DFT results

compound; symmetry; case; method; result
GaAlAs2; No. 156; +2.4% biaxial strain in the (0001) plane; DFT-PBE; "harmonic mean of the directional hole effective masses 0.105 mₑ; total energy per atom referenced to zero strain 12.03 meV per atom; direction-averaged in-plane stress σip (positive for tension) 3.321 GPa"
Ba2Mg2FeF10; No. 12; -; PBE+U; "cell parameter a 18.72 Å; cell parameter along the b axis 6.033 Å; lattice constant c 8.083 Å; conventional unit cell angle β 112.2 °"